formula	symmetry	theory	E − E(C2/m ordering) [meV per atom]
monoclinic In2Sc2YN5	Cm, No. 8	GGA-PBEsol	6.953